compound  case  method  remark  d_min(Cl_ads-La_surf) [Å]
atomic Cl adsorbed on fluorinated hexagonal La2O3(0001), with 15.0 F per nm²  coverage 0.83 per nm²  r2SCAN+rVV10  one of several forms of this termination; the surface is metastable, as it has a lower form  2.91